DFT results

When a two-dimensional (2D) nanosheet of PdSe$_6$I$_2$ (P-1, #2) (4 layers thick) is calculated with r²SCAN+D3(BJ), the ionisation energy is 5.67 eV.

We ran PBEsol on the (11-20) facet of Ca$_2$LaBiO$_6$ (R-3, #148) (6.0 Å slab) and found that its ionisation energy is 5.62 eV.

We ran TASK on a slab model of the (100) surface of Rb$_2$AuCuTe$_2$ (around 8 Å in thickness, indices relative to the ordered structure's axes) and found that its ionisation energy is 3.32 eV.

We ran r2SCAN on the (100) facet of Fe$_5$O$_8$ (C2/m, #12) (9.5 Å slab) and found that its ionisation energy is 4.43 eV.

When the (11-20) facet of Hg$_2$Zn$_3$Se$_2$Te$_3$ (R3m, #160) (6.5 Å slab) is calculated with BEEF-vdW, the ionisation energy is 5.53 eV.

When a slab model of the (101) surface of Sr$_2$Sb$_2$Te (around 12 Å in thickness, indices relative to the ordered structure's axes, outermost Sb exchanged for Bi) is calculated with HSEsol+SOC, the ionisation energy is 2.70 eV.

When the (11-20) surface of KAsSeO6 (P312) (9.7 Å film) is calculated with HSE12s, the ionisation energy is 8.77 eV.

When the (11-20) surface of SrAuBi (P63mc) (7.2 Å film) is calculated with LDA, the ionisation energy is 3.62 eV.

We ran PBEsol+D3 on a slab model of the (10-10) surface of Na$_3$Ba$_3$AsSb$_2$ (around 7 Å in thickness, indices relative to the ordered structure's axes, outermost Ba exchanged for Sr) and found that its ionisation energy is 2.67 eV.

We ran HSE12s on a two-dimensional (2D) nanosheet of Mo$_2$Se$_3$Te (remark: doubtful) and found that its ionisation energy is 5.86 eV.

We ran HISS on the (100) facet of SrCaGe (P4/nmm, #129) (17.1 Å slab) and found that its ionisation energy is 3.01 eV.

When a two-dimensional (2D) nanosheet of CoAlCl$_6$ (C2, #5) (1-layer) is calculated with rVV10, the ionisation energy is 7.10 eV.

When the (100) facet of Na$_2$AgAsS$_4$ (I-4, #82) (10.5 Å slab) is calculated with r²SCAN+rVV10, the ionisation energy is 5.82 eV.

When a sheet of GaAlSeS (P3m1) (2 layers) is calculated with N12-SX (remark: doubtful), the ionisation energy is 5.37 eV.

When the (001) facet of CuBiO$_3$ (P2$_1$/c, #14) (4.2 Å slab) is calculated with HSE06, the ionisation energy is 6.47 eV.

When the (010) surface of ScNbO4 (C2/c) (10.5 Å film) is calculated with GAM (remark: doubtful: the cells may differ in a second way, such as a distortion that only some of them made, so their differences needn't come from the stated change), the ionisation energy is 6.46 eV.

We ran r²SCAN+rVV10+SOC on a two-dimensional (2D) nanosheet of HfSnPtS$_6$ (P312, #149) (1-layer) and found that its ionisation energy is 6.80 eV.

When the (001) facet of YScN$_2$ (I4$_1$/amd, #141) (11.6 Å slab) is calculated with HISS, the ionisation energy is 4.03 eV.

When the (010) surface of MgCN2 (Pnma) (8.1 Å film) is calculated with PBEsol, the ionisation energy is 5.38 eV.

When a two-dimensional (2D) nanosheet of HfZrSSe$_3$ (Cm, #8) (1-layer) is calculated with r²SCAN+rVV10, the ionisation energy is 6.06 eV.

When the (10-10) facet of RbAgF$_2$ (R-3m, #166) (11.8 Å slab) is calculated with PBEsol, the ionisation energy is 4.07 eV.

We ran HSE06 on the (11-20) facet of BaOsF$_6$ (R-3m, #166) (3.8 Å slab) and found that its ionisation energy is 6.24 eV.

When the (11-20) facet of Sr$_2$TeBr$_2$ (P-3m1, #164) (7.1 Å slab) is calculated with TASK, the ionisation energy is 4.65 eV.

When the (11-20) surface of K2Na2HgAs2 (R-3m) (10.6 Å film) is calculated with HSE03, the ionisation energy is 3.41 eV.

We ran GAM on a sheet of MnPt3O8 (R-3m) (2 layers) (remark: not the ground state) and found that its ionisation energy is 7.12 eV.

We ran HISS on the (100) facet of Rb$_2$N$_3$I (P4/mbm, #127) (6.2 Å slab) and found that its ionisation energy is 6.47 eV.

We ran HSEsol on the (11-20) facet of YTlSeTe (P-6m2, #187) (8.4 Å slab) and found that its ionisation energy is 4.98 eV.

We ran HSE06 on the (11-20) facet of Li$_6$AsSb (P-6m2, #187) (11.2 Å slab) and found that its ionisation energy is 4.51 eV.

We ran PBEsol on the (010) facet of GaAl$_4$P$_4$As (Cm, #8) (7.8 Å slab) and found that its ionisation energy is 5.61 eV.

We ran PBEsol on the (10-10) facet of Ca$_3$STe$_2$ (P6$_3$/mmc, #194) (7.3 Å slab) (remark: doubtful: the cells may differ in a second way, such as a distortion that only some of them made, so their differences needn't come from the stated change) and found that its ionisation energy is 3.93 eV.

When the (11-20) facet of MgPb$_3$S$_4$ (R-3m, #166) (10.1 Å slab) is calculated with HSE06, the ionisation energy is 4.83 eV.

When the (010) facet of InGa$_3$N$_2$Sb$_2$ (Cm, #8) (7.6 Å slab) is calculated with rev-vdW-DF2, the ionisation energy is 4.89 eV.